| Compound | System | Theory | Remark | Product-state length of the newly formed H–O bond [Å] |
|---|---|---|---|---|
| a-SiO2 (4.1 OH/nm²) | reaction C4H12NSi* + H2 → C4H13NSi + H* at a full inhibitor layer of bis(dimethylamino)dimethylsilane (bound by SiMe2(NMe2)2 + H* → SiC4H12N* + C2H7N; 2.1 per nm²), 1.45 nm² of surface per supercell | r2SCAN+rVV10 | one patch of a glass that a learned potential made; the slab has a lower form | 0.96 |